{"compound": "Fe3NiO", "space_group": "#221", "method": "GGA-PBEsol", "remark": "doubtful", "density of states at the Fermi energy [states/eV per atom]": 0.888, "degree of spin polarisation around E_F [%]": -83.11}
{"compound": "TiWS3Se", "space_group": "#156", "method": "LDA", "density of states at the Fermi energy [states/eV per atom]": 0.339}
{"compound": "CSi3", "space_group": "#115", "method": "MS2", "density of states at the Fermi energy [states/eV per atom]": 0.060}
{"compound": "Se (selenium)", "space_group": "#12", "system": "at 1.5 GPa", "method": "PBE+D3(BJ)", "remark": "doubtful: the k-mesh, or the interpolation on it, may be too coarse", "density of states at the Fermi energy [states/eV per atom]": 0.091}
{"compound": "rock-salt zirconium nitride", "system": "+3% uniaxial strain along [001]", "method": "r²SCAN", "density of states at the Fermi energy [states/eV per atom]": 0.337, "⟨v_F⟩ [10⁵ m/s]": 10.04, "strain energy [meV/atom]": 15.31, "uniaxial stress σ (positive in tension) [GPa]": 12.96}
{"compound": "NiPdSi2", "space_group": "#4", "method": "r²SCAN+rVV10", "density of states at the Fermi energy [states/eV per atom]": 0.245}
{"compound": "CuZnH3", "space_group": "#221", "system": "at 12 GPa", "method": "GGA-PBEsol", "density of states at the Fermi energy [states/eV per atom]": 0.219}
{"compound": "Ta2Si (ditantalum silicide)", "space_group": "#140", "system": "+2% biaxial strain in the (100) plane", "method": "GGA-PBE", "density of states at the Fermi energy [states/eV per atom]": 0.526, "strain energy [meV/atom]": 13.00, "direction-averaged in-plane stress σ_ip (positive for tension) [GPa]": 6.343}